Calculated properties

| Compound | Symmetry | System | measured | Theory | Remark | Result |
|---|---|---|---|---|---|---|
| ordered Sr0.5Ca0.5Ag | Amm2 | - | - | r2SCAN | - | unit cell dimension a 4.690 Å; b-axis lattice constant 4.282 Å; lattice constant c 11.64 Å; theoretical density 4.881 g/cm3; mean nearest-neighbour distance 3.056 Å |
| TlGaF6 | R-3 | - | - | PBEsol | without LO-TO splitting | highest Γ-point phonon frequency 574 cm-1 |
| Zn4S2SeTe | R3m | - | - | HSE06 | doubtful: it includes the strain energy of another functional's geometry | E_form -0.48 eV/atom |
| ordered Cd0.75Hg0.25S0.5Te0.5 | P3m1 | -1% [0001] uniaxial strain | - | r2SCAN | - | lowest ω_opt(Γ) (< 0 if imaginary) 17.40 cm-1 |
| MnS2 | R-3m | +3.6% biaxial strain in the (0001) plane, other dimensions held | unstrained MnS2 (pyrite, Pa-3): ordered moment = 5 μB (for Mn) | HSE06 | - | maximum site-projected spin moment 3.547 μB |
| ScRhGa5 | P4/mmm | - | - | r2SCAN | without LO-TO splitting | highest Γ-point phonon frequency 265 cm-1 |
| ordered In0.375Ga0.625P0.25As0.75 | R3m | - | - | PET-OMAD-S (machine-learned potential) | without LO-TO splitting | highest Γ-point phonon frequency 348 cm-1 |
| Sr2Ag2S2Se | C2/m | - | - | r2SCAN | - | maximum zone-centre vibrational frequency of the computational cell 251.2 cm-1 |